Simulation summary

At the r2SCAN level, AlAs [F4̄3m] ((111)[112̄] shear loading, all other σij = 0) shows a smallest aluminum–arsenic separation at maximum stress between atoms that were neighbours at zero strain of 2.44 angstrom and a longest Al-As distance at maximum stress among pairs that are neighbours in the undeformed lattice of 2.54 angstrom.